Calculated properties

Calculations on the clean m-WO3(001) surface with an adsorbed W_4 cluster (minimum-energy surface-parallel geometry) with r2SCAN+rVV10 (remark: may include a change of the surface itself; an atom lies within the surface) yield a smallest W-W separation within the cluster of 2.43 angstrom, a shortest adsorbate–O(surface) distance of 1.94 angstrom, a net atomic charge summed over the cluster, Bader method of 4.55 e, a Hirshfeld net spin population N↑ − N↓ of the cluster of 0.9 Bohr magnetons and an E_adh, frozen free-cluster reference (positive = bound) of 12.84 eV.